1. pyrite FeS2 [Pa-3]: HSE06+D3 static ε_r 10.9 [measured: static permittivity 26.31 (infrared reflectivity oscillator fit)]